Task: estimate the r2SCAN+rVV10 result for SrCrO4 [P2_1/m].
Answer: ΔHf -2.54 eV atom⁻¹
Measurements on SrCrO4 (monoclinic, P21/c) find a formation enthalpy of -1435 kJ/mol.

Task: estimate the r2SCAN+rVV10 result for RbSn2Cl5 [I4/mcm].
Answer: D_calc 3.70 g cm⁻³, energy above the lowest-energy combination of other phases -16 meV/atom and cohesive energy of the solid 3.32 eV atom⁻¹

Q: What does VASP (PBE) give for MoC on 2.2 nm HfO2 and 1 nm SiO2, cap plane with 2 Y, contact plane with 2 Hf and 2 Ta?
A: The threshold voltage is 0.00524 V, the log₁₀ Jg is -6.04 A/cm² and the effective WF is 4.23 eV.

Task: estimate the r²SCAN result for CaPd3 [P6_3/mmc] (NM calculation).
Answer: ΔHf -0.49 eV atom⁻¹

Q: What does r²SCAN give for CePdSi3 [I4mm]?
A: The calculated band-gap energy is 0.00 eV.

Q: What does our DFT code (r2SCAN) give for ZnTe containing 10^18 As atoms/cm³, grown at 1000 °C and anion richness 0.66 (0 = anion-poor, 1 = anion-rich) (remark: in holes, at the solubility limit)?
A: The log₁₀(doping limit/cm⁻³) is 20.04.

Q: What does DFT-LDA give for rock-salt SrO [Fm-3m]?
A: The magnetic moment is 0.00 μB/atom.

Task: estimate the r2SCAN+rVV10 result for SnCl4 [P2_1/c].
Answer: volume 25.9 Å³ per atom

Q: What does VASP (PBEsol with hybrid band edges) give for a crystal of silicon grown at 1200 °C with gallium impurities at a density of 10^19.82 cm⁻³?
A: The log₁₀ of the free-hole density nh in cm⁻³ is 19.82, the log10 concentration at the solubility limit (at./cm³) is 20.04 and the thermodynamic supersaturation is -0.127 eV.

Q: What does HSE give for BaSbO2Cl [P4/nmm]?
A: The calculated band-gap energy is 1.80 eV.

Task: estimate the Quantum ESPRESSO (PBE, charged gate) result for CCH|Ge1Si2|NC at −1.5% strain with 11×10¹² electrons per cm².
Answer: Stark contribution to the band-gap shift 95 meV

Q: What does r²SCAN give for the (001) surface of PdTh2N2 [I4/mmm]?
A: The specific surface energy is 0.92 J/m^2.

Q: What does r²SCAN give for NbOsP [Pnma]?
A: The magnetic moment is 0.00 μB/atom.

Q: What does r2SCAN+rVV10 give for CaMg2Bi2 [P-3m1]?
A: The magnetic moment is 0.00 μB/atom.

Task: estimate the r2SCAN+rVV10 result for Cu3I2Cl [P-3m1].
Answer: ΔHf -0.28 eV atom⁻¹

Q: What does r²SCAN give for Li2MgCl4 [Cmmm]?
A: The D_calc is 2.18 g cm⁻³ and the energy above the lowest-energy combination of other phases is -3 meV/atom.

Q: What does HSE (33% exact exchange) defect energies in mass action give for GaSb grown in a hydrogen ambient (10^−3 bar, 400 °C, anion share 0.4) with Zn at a doping level of 10^18.2 cm⁻³ and given a post-growth anneal at 350 °C?
A: The log₁₀ of the free-hole density nh in cm⁻³ is 18.20, the log10 concentration at the solubility limit (at./cm³) is 20.14 and the thermodynamic supersaturation is -0.621 eV.

Task: estimate the DFT code (PBE, 216 sites) and PyCCE result for the singly negative NV centre in zinc-blende SiC with a lattice strain of (−1.8, −1.8, −1.8)% and a nuclear spin bath of 3.55% ¹³C and 1.2% ²⁹Si.
Answer: Fermi contact interaction for carbon-13 at C1 66.4 MHz, nuclear-spin quantum memories per color center 0.569 and effective transverse relaxation time T2* 0.878 µs

Task: estimate the GGA-PBE result for the (10-14) face of KZrS2 [R-3m].
Answer: specific surface energy 0.25 J/m^2

Q: What does VASP (PBEsol with hybrid band edges) give for WSe2–20% WS2 solid solution with 10^20.61 cm⁻³ Ta doping, grown at 1100 °C (anion share 0.8) (remark: an upper limit)?
A: The log₁₀(compensating charge density/cm⁻³) is 12.

Task: estimate the r²SCAN result for Gd3Ni2B2N3 [I4/mmm].
Answer: ΔHf -1.27 eV atom⁻¹

Task: estimate the r²SCAN result for Na7Lu8PdS16 [Cm].
Answer: max. atomic moment 0.56 μB, saturation magnetization 0.00 T and magnetic energy difference ΔE = E_other − EFM (lowest-energy other order) -1 meV per magnetic atom

Task: estimate the DFT code (PBEsol) result for HfO2: polar orthorhombic HfO2 with 3 Si and 1 H added, and 3 Hf removed, in charge state −1, structure 6adc8f.
Answer: E − E_initial -1.81 eV

Task: estimate the PET-MAD, by classical dynamics result for orthorhombic perovskite NaMgH3 (element: H, temperature: 600, vacancies: 2).
Answer: log₁₀ Dtr of H (or upper bound) at 600 K for a vacancy fraction of 2% on its sublattice (universal-potential MD) -5.98 cm²/s, base-10 logarithm of the hydrogen ion conductivity (or its upper limit) at 600 K with 2% vacancies on the hydrogen sublattice from molecular dynamics using a universal machine-learning potential -0.78 S/cm and Arrhenius barrier E_act for H diffusion at a vacancy fraction of 2% on H sites, by MD with a universal ML force field 0.24 eV

Task: estimate the VASP (HSE06 on PBE+U geometries) result for 10-nm-thick C-doped Ga17In19N36.
Answer: trap level above the valence band edge 0.9073 eV, log10(τ_SRH) -8.97 s and log₁₀ of the internal quantum efficiency at a current density of 10 A/cm² -0.974 %

Task: estimate the DD-r2SCANH with spin-orbit coupling result for ordered Cs0.6Li0.4F [I4/mmm].
Answer: DD-r²SCANH direct–fundamental gap difference Eg,dir − Eg 0.08 eV

Task: estimate the r²SCAN result for kotulskite (PdTe) [P63/mmc].
Answer: D_calc 8.94 g cm⁻³, energy above the lowest-energy combination of other phases 23 meV/atom, cohesive energy of the solid 3.54 eV atom⁻¹ and DOS at EF 0.53 per eV per atom
When PdTe (P63/mmc) is measured, the density is 9.18 g/cm³ (kotulskite, nickeline type) and the cohesive energy is 626 kJ/mol (heats of formation).

Q: What does GGA-PBE give for RbLi5O3 [P4/mmm]?
A: The calculated minimum direct band gap is 4.00 eV.

Task: estimate the VASP (PBEsol with hybrid band edges) result for ZnTe containing 10^16.55 Li atoms/cm³, grown at 900 °C and anion richness 1 (0 = anion-poor, 1 = anion-rich).
Answer: log₁₀ of the free-hole density nh in cm⁻³ 17.61, acceptor ionization energy EA 0.0447 eV, log10 concentration at the solubility limit (at./cm³) 20.90 and thermodynamic supersaturation -1.02 eV

Q: What does our DFT code (PBE-D3) give for CH3Si[N(CH3)2]3 at T = 200 °C?
A: The energy of the transition state on the oxide is 0.34 eV, the reaction energy ΔE on oxide is -0.74 eV and the log10(coated area/total area) for the slower surface is -8.05.

Q: What does our DFT code (LDA) give for Ir on 2-plane AlP on Si(110)?
A: The n-type Schottky barrier height is 0.968 eV, the decimal logarithm of the density of states at the middle of the band gap is 13.63 per eV and cm² and the work of separation is 2.27 J/m^2.

Task: estimate the r2SCAN+U result for Hg2CrO5 [P2_1/c].
Answer: ΔHf -1.06 eV atom⁻¹